Computed values

Within r2SCAN on r2SCAN+rVV10 geometries, Al(Hf) substitutional point defect at the 180° domain wall with (010) wall plane in FE orthorhombic Pca2_1 Hf₀.₅Zr₀.₅O₂ (tetragonal-preserving, in-register wall, planar cation ordering alternating along c, -1% biaxial strain normal to the polar direction, q=-1, defect at (0, 0, 0) in non-polar parent coordinates, wall area per defect 53 Å², wall migration with each O confined to its cation tetrahedron) (remark: not checked against measurements) is found to have an activation energy for motion of an equal area of pristine domain wall of 0.116 eV.
beryllium substituting for gallium at the 180-degree domain wall on (213̄0) in wurtzite GaN (IDB* with kinks 2.5 u.c. apart, migration step = shift of the existing kinks, q = -1, A_wall = 87 Å² per defect) was studied in PBEsol on r2SCAN+rVV10 geometries (remark: not checked against measurements), where its activation energy for motion of an equal area of pristine domain wall equals 1.095 eV.
Within PBEsol on r2SCAN+rVV10 geometries, Mg in place of Hf at the 180° domain wall on (100) in polar orthorhombic (Pca21) HfO2 (with the tetragonal pattern reversed and the polar layers in register, charge -2, defect at (0, 0, 0) of the non-polar parent's cell, one defect per 51 Å² of wall, wall moving with oxygen crossing the cation plane) (remark: not checked against measurements) is found to have an activation energy for motion of an equal area of pristine domain wall of 0.103 eV.
Within PBEsol on r2SCAN+rVV10 geometries, Cr in place of Hf at the 180° domain wall on (010) in polar orthorhombic (Pca21) Hf0.5Zr0.5O2 (with the tetragonal pattern reversed and the polar layers in register, which is locally Pbca, cations ordered in planes that alternate along c, charge -1, defect at (0, 0, 0) of the non-polar parent's cell, one defect per 53 Å² of wall, wall moving with oxygen crossing the cation plane) (remark: not checked against measurements) is found to have an activation energy for motion of an equal area of pristine domain wall of 0.729 eV.
Within LDA on r2SCAN+rVV10 geometries, Gd(Zr) substitutional point defect at the 180° domain wall with (100) wall plane in FE orthorhombic Pca2_1 ZrO₂ (same tetragonal distortion in both domains, no polar-layer offset, q = -1, defect at nonpolar parent coordinates (0, 0, 0), 51 Å² of DW per defect, DW motion without O leaving its cation tetrahedron) (remark: not checked against measurements; depends on the cell's width) is found to have an activation energy for motion of an equal area of pristine domain wall of 0.186 eV.
titanium substituting for aluminum at the 180-degree domain wall on (101̄0) in wurtzite AlN (inversion boundary IDB* with zigzag structure, defect with q = +1, periodic wall area 185 Å² per defect, wall moved without bending) was studied in r2SCAN+rVV10 (remark: not checked against measurements), where its activation energy for motion of an equal area of pristine domain wall equals 6.034 eV.
Within HSE06 on r2SCAN+rVV10 geometries, N in place of O at the 180° domain wall on (010) in polar orthorhombic (Pca21) HfO2 (with the tetragonal pattern kept and the polar layers in register, at +1% biaxial strain across the polar axis, charge -1, defect at (0.25, 0.75, 0.25) of the non-polar parent's cell, 3-fold O site, one defect per 53 Å² of wall, wall moving with oxygen staying in its cation tetrahedron) (remark: not checked against measurements) is found to have an activation energy for motion of an equal area of pristine domain wall of 0.318 eV.